First-principles data

Li₂CdGe (space group Fm3̄m, No. 225) by DFT (r2SCAN) => states at the Fermi level 0.32 per eV per atom
PrRuSn (space group Pnma, No. 62) by DFT (r2SCAN) => states at the Fermi level 0.58 per eV per atom
FeNiPd₆ (space group P4/mmm, No. 123) by DFT (r2SCAN) => states at the Fermi level 0.87 per eV per atom
Ni₇AlAs₂ (space group I4/mmm, No. 139) by DFT (r2SCAN) => states at the Fermi level 0.34 per eV per atom